DFT results

r²SCAN shifted to the HSE06 gap predicts that Na$_5$GeAs$_3$ in P2$_1$/c has a refractive index n$_b$ at 589 nm of 3.13, a n (λ = 589 nm, E at 55° to c) of 3.25 and a n (λ = 589 nm, E at 24° to a) of 3.66. r2SCAN gives La5Rh3In2 in I213 a density of states at the Fermi level of 1.06 per eV per atom.